When BaHfO₆SrTi in Pmmm is calculated with DFT-PBE, the effective mass of electrons is 0.67 m0.